Calculated properties

Formula  System  Functional  Remark  Result
single Ag adatom on clean α-Al2O3(0001)  -  r²SCAN+rVV10  this method missed its lab check on metal adatoms  adsorption energy from the free atom (negative if bound) -0.888 eV
one added water molecule (whole or as two hydroxyls) in amorphous In-Zn oxide (In:Zn = 1:3)  at a site beside a void where it rests at charge 0 as two hydroxyls, with O bonded to Zn at 2.01 Å, Zn at 2.04 Å, Zn at 2.06 Å, and O bonded to Zn at 2.04 Å, Zn at 2.08 Å, Zn at 2.09 Å  HSE06 hybrid DFT  a learned potential made the glass; not checked against measurements, and a related check on crystals missed; one site in one model  energy as two hydroxyls less that as the whole molecule -1.25 eV
amorphous InGaZnO4 (a-InGaZnO4)  O atom (bonded to 2 In, 1 Ga and 1 Zn; 3.26 Å from the defect) at an O vacancy (charge +2; the missing O was bonded to 1 In, 1 Ga and 1 Zn; nearest metals Zn at 2.3 Å, In at 2.6 Å, Ga at 2.7 Å, Zn at 3.2 Å and In at 3.4 Å)  HSE06 on r²SCAN geometries  such values missed their lab check; a learned potential made the glass  quadrupole coupling C_Q of ¹⁷O -1.43 MHz
clean Ru(0001)  band of the bend of OH bonded to three Ru (2 modes per cell) at the reacting site after the step H2O → OH* + H* (H2O dissociates at a bond to H), 1.0 nm² surface cell  r²SCAN+rVV10  such values missed their lab check in r2SCAN+rVV10; the product may have lower forms  harmonic wavenumber (intensity-weighted mean) 467 cm-1; harmonic wavenumber with D in place of H 378 cm-1
gaseous Al(SiH3)  name: (silyl)aluminium  PBE0-D3(BJ)//ωB97X-D3(BJ)  not checked against measurements  vertical ionization energy 7.52 eV; adiabatic ionization energy 7.30 eV; vertical electron affinity 0.73 eV; adiabatic electron affinity 0.82 eV; anion vertical detachment energy 0.85 eV
clean TiN(100) surface  reaction Mo(PhEt)2 → Mo(PhEt)* + PhEt* (Mo(PhEt)2 = bis(ethylbenzene)molybdenum) at a full inhibitor layer of acetylacetone (enol) (bound by Hacac → C5H7O2* + ½ H2; 3.4 per nm²), less one molecule per cell,, surface cell area 1.78 nm²  optB88-vdW//r²SCAN+rVV10  not checked against measurements; from a constrained structure, not a true saddle  transition-state energy (relative to the separated reactants) 4.54 eV; shift of the transition-state energy by the inhibitor (inhibited less uninhibited surface, each at its best site) 4.70 eV
amorphous SiO2 structure of typical density obtained via bond-switching moves  one CO molecule, at the TS, bottleneck of one cell, ring = 7 Si + 7 O, d(bottleneck center–nearest atom) = 2.36 Å in the unperturbed host, guest–host d_min = 2.57 Å for C···O  r²SCAN+rVV10  the glass is a bond-switching model  Bader charge of the molecule -0.02 e; bond length in the molecule 1.140 Å; largest displacement of an atom of the glass 0.17 Å; strain energy of the glass 0.13 eV
fluorinated wz-ZnO(10-10), 11.9 F nm⁻²  reaction ZnH* + F* + SiH4(g) → ZnH2* + SiH3F(g) at a top Zn atom (originally bonded to 4 F and 1 O), 1.34 nm² supercell  RPBE//r²SCAN+rVV10  not checked against measurements; a state may be metastable; the surface is metastable, as it has a lower form  reaction energy of the ligand's uptake -0.55 eV